Computed values

| compound | space group | case | theory | remark | result |
|---|---|---|---|---|---|
| HfO2 | Pca21 | Mg on Hf's site next to Si on Hf's site, charge -3, spin 1/2, about C1 symmetry, nucleus: O with 1 Si at 1.68 Å and 2 Hf at 2.17 to 2.21 Å, 1.68 Å from the atom with the most spin | DD-PBE0 on HSE06 geometries | the electron may be partly the host's own; the sign means little, as η is near 1 | ¹⁷O NQCC 3.09 MHz |
| sapphire (aluminum oxide) | - | substitutional carbon impurity at the oxygen site neighboring a substitutional germanium impurity at the aluminum site (CO–GeAl), charge +1, spin 1, about C1 symmetry, nucleus: O with 4 Al at 1.86 to 2.04 Å, 2.57 Å from the atom with the most spin | r2SCAN on HSE06 geometries | - | ¹⁷O NQCC 2.58 MHz; Voronoi atomic spin population ρ 0.077 electrons |